Calculations on interstitial Li in LiTiF5 (C2/c) with r2SCAN with HSE06 band edges (remark: further charges may be stable; Its formation energy is below zero at every Fermi level, so either the crystal takes up this defect in bulk, or a competing phase that would limit it isn't listed) yield a unpaired electrons (charge +1) of 0.00 and a unpaired electrons (charge 0) of 1. Calculations on Sn on Ag's site in Ag2BeSnSe4 (I-4) (site 2a at 0 0 0) with r2SCAN+rVV10 with HSE06 band edges (remark: further charges may be stable) yield a unpaired electrons (charge +2) of 1, a unpaired electrons (charge +1) of 0.00 and a unpaired electrons (charge -1) of 0.00. Calculations on the point defect V$_\text{Ca}$ in C2A (No. 69) with r2SCAN with HSE06 band edges (remark: further charges may be stable) yield a unpaired electrons (charge -1) of 1 and a unpaired electrons (charge -2) of 0.00. With r2SCAN with HSE06 band edges, we obtain for Co on Zr's site in monoclinic ZrO2 (P21/c) a unpaired electrons (charge +2) of 1, a unpaired electrons (charge +1) of 2, a unpaired electrons (charge -1) of 4, a unpaired electrons (charge -2) of 3 and a unpaired electrons (charge -3) of 2. With r2SCAN with HSE06 band edges, we obtain for the point defect N$_\text{i}$ in Si$_{2}$(CN$_{2}$)N$_{2}$ (No. 41) a unpaired electrons (charge +1) of 0.00, a unpaired electrons (charge 0) of 1, a unpaired electrons (charge -1) of 0.00, a unpaired electrons (charge -2) of 1 and a unpaired electrons (charge -3) of 0.00. With r2SCAN with HSE06 band edges, we obtain for Rb vacancy in RbZn4(BO3)3 (P2/c) (remark: further charges may be stable) a unpaired electrons (charge 0) of 1 and a unpaired electrons (charge -1) of 0.00. Calculations on the point defect La$_\text{Ca}$ in calcium pyrotantalate (No. 12) with r2SCAN with HSE06 band edges yield a unpaired electrons (charge +1) of 0.00, a unpaired electrons (charge 0) of 1 and a unpaired electrons (charge -1) of 0.00. Calculations on H on Si's site in diamond cubic Si (Fd-3m) with r2SCAN with HSE06 band edges yield a unpaired electrons (charge +1) of 0.00, a unpaired electrons (charge 0) of 1 and a unpaired electrons (charge -1) of 0.00. Calculations on Si on O's site in cubic Y2O3 (Ia-3) with r2SCAN with HSE06 band edges yield a unpaired electrons (charge +4) of 0.00, a unpaired electrons (charge +3) of 1, a unpaired electrons (charge +2) of 0.00, a unpaired electrons (charge 0) of 0.00 and a unpaired electrons (charge -2) of 0.00. Calculations on the point defect V$_\text{Bi}$ in Bi$_{2}$W$_{2}$O$_{9}$ (No. 60) with r2SCAN with HSE06 band edges (remark: further charges may be stable) yield a unpaired electrons (charge +3) of 0.00, a unpaired electrons (charge +2) of 1, a unpaired electrons (charge +1) of 2 and a unpaired electrons (charge -3) of 0.00. Calculations on the point defect Ti$_\text{Nb}$ in K$_{3}$NbSe$_{4}$ (No. 62) with r2SCAN+rVV10 with HSE06 band edges (remark: further charges may be stable) yield a unpaired electrons (charge 0) of 1 and a unpaired electrons (charge -1) of 0.00. With r2SCAN with HSE06 band edges, we obtain for the point defect La$_\text{Sr}$ in strontium tellurate (No. 60) a unpaired electrons (charge +1) of 0.00, a unpaired electrons (charge 0) of 1 and a unpaired electrons (charge -1) of 0.00. Calculations on N vacancy in Sr2NbN3 (C2/c) (site 8f at 0.17 0.34 0.37) with r2SCAN with HSE06 band edges (remark: further charges may be stable) yield a unpaired electrons (charge +3) of 0.00, a unpaired electrons (charge +2) of 1, a unpaired electrons (charge +1) of 0.00 and a unpaired electrons (charge 0) of 1. With r2SCAN+rVV10 with HSE06 band edges, we obtain for the point defect Au$_\text{i}$ in Au$_{2}$(SeO$_{3}$)$_{2}$(SeO$_{4}$) (No. 36) (remark: further charges may be stable) a unpaired electrons (charge +2) of 1 and a unpaired electrons (charge +1) of 0.00. With r2SCAN with HSE06 band edges, we obtain for interstitial S in Ag4P2S7 (C2/c) a unpaired electrons (charge +1) of 1, a unpaired electrons (charge 0) of 0.00 and a unpaired electrons (charge -2) of 0.00. With r2SCAN with HSE06 band edges, we obtain for Zr on Sc's site in CuScS2 (P3m1) a unpaired electrons (charge +1) of 0.00, a unpaired electrons (charge 0) of 1 and a unpaired electrons (charge -1) of 2.